| Formula | Space group | Functional | Result |
|---|---|---|---|
| SrLa2Ir9 | R-3m | r2SCAN | states at Fermi level with spin-orbit coupling 0.85 per eV per atom |
| La6SnTe5 | C2/m, No. 12 | r²SCAN+rVV10 | states at Fermi level with spin-orbit coupling 0.53 per eV per atom |
| Fe2Ni5Pt4 | C2/m | r2SCAN | states at Fermi level with spin-orbit coupling 0.82 per eV per atom; cohesive energy with spin-orbit coupling 4.94 eV/atom |
| TaW4Ir5 | P4/mmm | r2SCAN | states at Fermi level with spin-orbit coupling 0.48 per eV per atom; cohesive energy with spin-orbit coupling 7.34 eV/atom |
| Ac4B4Br5 | C2/m, No. 12 | r²SCAN+rVV10 | states at Fermi level with spin-orbit coupling 0.04 per eV per atom |
| alpha-Pa | - | r2SCAN | states at Fermi level with spin-orbit coupling 2.13 per eV per atom |
| AuInAs2 | C2/m | r2SCAN | states at Fermi level with spin-orbit coupling 0.22 per eV per atom |
| FeCo3Ir | C2/m | r2SCAN | states at Fermi level with spin-orbit coupling 0.71 per eV per atom; cohesive energy with spin-orbit coupling 4.98 eV/atom |
| La2Co2SnC | Immm, No. 71 | r2SCAN | states at Fermi level with spin-orbit coupling 0.84 per eV per atom |
| Mn2Pd9Bi | P4/mmm, No. 123 | r2SCAN | states at Fermi level with spin-orbit coupling 0.64 per eV per atom |
| LuNiSn4 | Cmmm, No. 65 | r2SCAN | states at Fermi level with spin-orbit coupling 0.37 per eV per atom |
| TaPd9Al2 | P4/mmm, No. 123 | r2SCAN | states at Fermi level with spin-orbit coupling 0.36 per eV per atom |